Computed values

PBE run on delta-Al3Pd2 finished: calculated density = 6.002 g/cm^3, average nearest-neighbor distance = 2.547 Å, unit-cell parameter a = 4.249 Å, unit cell dimension c = 5.199 Å, ⟨d_NN⟩ (Pd site, 11-fold coordination) = 2.707 Å [experiment: density 6.132 g/cm³ (X-ray), a = 4.216, c = 5.166 Å (hexagonal, X-ray diffraction)]
PBEsol run on cubic Laves phase Ir2Y, -0.5% biaxial strain in the (001) plane finished: calculated density = 15.02 g/cm^3, average nearest-neighbor distance = 2.789 Å, d_min(Ir–first shell) = 2.636 Å, longest Ir bond length in the first coordination shell = 2.650 Å, out-of-plane strain normal to (001) = 0.532 %
PBEsol run on bcc Li finished: calculated density = 0.567 g/cm^3, average nearest-neighbor distance = 2.978 Å, unit-cell parameter a = 3.439 Å, ⟨d_NN⟩ (Li site, 8-fold coordination) = 2.978 Å [experiment: density 0.53 g/cm³ (bcc, 298 K), a = 3.51 Å]
PBEsol run on FeNd2O4 (I4/mmm) finished: calculated density = 7.538 g/cm^3, average nearest-neighbor distance = 2.127 Å, unit-cell parameter a = 3.849 Å, unit cell dimension c = 12.15 Å, ⟨d_NN⟩ (Fe site, 4-fold coordination) = 1.924 Å
PBE run on B20 CoSi finished: calculated density = 6.651 g/cm^3, average nearest-neighbor distance = 2.316 Å, unit-cell parameter a = 4.429 Å, ⟨d_NN⟩ (Co site, 7-fold coordination) = 2.373 Å [experiment: density 6.582 g/cm³ (X-ray), a = 4.447 Å (FeSi type (B20), X-ray diffraction)]
PBEsol run on Ga3Al2P3Bi2 (R3m) finished: calculated density = 5.254 g/cm^3, average nearest-neighbor distance = 2.435 Å, unit-cell parameter a = 4.080 Å, unit cell dimension c = 50.90 Å, ⟨d_NN⟩ (P site, 4-fold coordination) = 2.430 Å
rev-vdW-DF2 run on Mo2Se3Te5V2 (P3m1) finished: calculated density = 6.966 g/cm^3, average nearest-neighbor distance = 2.636 Å, unit-cell parameter a = 3.463 Å, unit cell dimension c = 26.82 Å, ⟨d_NN⟩ (V site, 6-fold coordination) = 2.605 Å
r²SCAN run on RuTaW (Amm2) finished: calculated density = 16.22 g/cm^3, average nearest-neighbor distance = 2.681 Å, unit-cell parameter a = 3.158 Å, unit cell dimension b = 4.428 Å, unit cell dimension c = 13.64 Å, ⟨d_NN⟩ (Ru site, 8-fold coordination) = 2.765 Å
PBEsol run on NaGaSTe (R3m) finished: calculated density = 3.549 g/cm^3, average nearest-neighbor distance = 2.412 Å, unit-cell parameter a = 4.258 Å, unit cell dimension c = 22.57 Å, ⟨d_NN⟩ (Na site, 3-fold coordination) = 2.622 Å
r²SCAN run on Cd7Pb (P4/mmm) finished: calculated density = 8.900 g/cm^3, average nearest-neighbor distance = 3.128 Å, unit-cell parameter a = 4.524 Å, unit cell dimension c = 9.062 Å, ⟨d_NN⟩ (Pb site, 12-fold coordination) = 3.267 Å
PBE+D3(BJ) run on SbScSeTe2 (R3m) finished: calculated density = 5.997 g/cm^3, average nearest-neighbor distance = 2.861 Å, unit-cell parameter a = 4.056 Å, unit cell dimension c = 29.21 Å, ⟨d_NN⟩ (Sc site, 6-fold coordination) = 2.829 Å
PBE run on layered hexagonal AlN, started as P63/mmc finished: calculated density = 3.422 g/cm^3, average nearest-neighbor distance = 1.912 Å, unit-cell parameter a = 3.312 Å, unit cell dimension c = 4.187 Å, closest interatomic contact involving aluminum = 1.912 Å [experiment: AlN (wurtzite, P63mc): density 3.3 g/cm³ (298 K)]
PBEsol run on InAlN2 (P4/mmm) finished: calculated density = 6.574 g/cm^3, average nearest-neighbor distance = 2.205 Å, unit-cell parameter a = 3.119 Å, unit cell dimension c = 4.410 Å, ⟨d_NN⟩ (Al site, 6-fold coordination) = 2.205 Å
PBE run on CsI3Tl (Fm-3m) finished: calculated density = 4.796 g/cm^3, average nearest-neighbor distance = 3.380 Å, unit-cell parameter a = 12.58 Å, average first-shell bond length around the I site = 3.103 Å
PBEsol run on LaO8ScTa2 (P2) finished: calculated density = 7.374 g/cm^3, average nearest-neighbor distance = 1.979 Å, unit-cell parameter a = 5.094 Å, unit cell dimension b = 5.672 Å, unit cell dimension c = 5.268 Å, interaxial angle β in the conventional cell = 94.70 degrees
PBE run on Ge2Si2TaTi (F222) finished: calculated density = 7.764 g/cm^3, average nearest-neighbor distance = 2.591 Å, unit-cell parameter a = 4.939 Å, unit cell dimension b = 8.539 Å, unit cell dimension c = 8.728 Å, ⟨d_NN⟩ (Ta site, 10-fold coordination) = 2.763 Å